An O atom (bonded to 1 Ga and 2 Zn; 3.28 Å from the defect) at an O vacancy holding one H (charge +1; as H on metal; the missing O was bonded to 2 In and 1 Zn; nearest metals In at 2.0 Å, Zn at 2.1 Å, In at 2.1 Å, Ga at 3.5 Å and In at 3.5 Å) in amorphous oxide with a metal composition of In:Ga:Zn = 4:2:3 was studied in LAK on r²SCAN geometries (remark: such values missed their lab check; a learned potential made the glass), where its electric quadrupole coupling constant C_Q of the O-17 nucleus equals 4.14 MHz.
Within LAK on r²SCAN geometries, an O atom (bonded to 1 In, 1 Ga and 1 Zn at 1.88 to 2.11 Å) in InGaZnO4 quenched into the amorphous state at 3 K ps⁻¹ (defect-free, quenched sample 5) (remark: such values missed their lab check; a learned potential made the glass) is found to have an electric quadrupole coupling constant C_Q of the O-17 nucleus of 3.28 MHz.